Formula & Case & Method & Remark & Result \\
\hline
N on O's site near the interface of amorphous SiO2 on amorphous InGaZnO4 (model 2) & 6.4 Å into the amorphous InGaZnO4 from interface 1 & HSE & one site in one model; a metastable level; the glass itself may hold the carrier; a nearby site is lower; a lower state of another sort isn't counted; includes a wider rearrangement of the stack; this method missed its lab check & Fermi level above the amorphous InGaZnO$_{4}$ VBM at which charge states +2 and +1 have equal formation energy 1.64 eV \\
substitutional tin (Sn_Ga) with additional hydrogen near the a-Al$_{2}$O$_{3}$/a-InGaZnO$_{4}$ heterointerface & 0.6 Å into the amorphous InGaZnO4 from interface 1 & r²SCAN & one site in one model; a metastable level in HSE06; the glass itself may hold the carrier; includes a wider rearrangement of the stack; the same calculation in HSE06 missed its lab check & Fermi level above the amorphous InGaZnO$_{4}$ VBM at which charge states +1 and 0 have equal formation energy 0.73 eV \\